First-principles data

1. Cu2NbGe (P4/mmm): r²SCAN CIELAB lightness L* 73, CIELAB a* 0.00, CIELAB b* 0.00, CIE 1976 a,b chroma 1
2. CaCu2Zn (P63/mmc, no. 194): r²SCAN CIELAB lightness L* 86, CIELAB a* 6, CIELAB b* 7, CIE 1976 a,b chroma 9
3. BaPd2Si2 (C2/m, no. 12): r²SCAN CIELAB lightness L* 73, CIELAB a* 1, CIELAB b* 7, CIE 1976 a,b chroma 7
4. TiNi2Zn (Fm-3m, no. 225): r²SCAN CIELAB lightness L* 79, CIELAB a* -6, CIELAB b* 6, CIE 1976 a,b chroma 9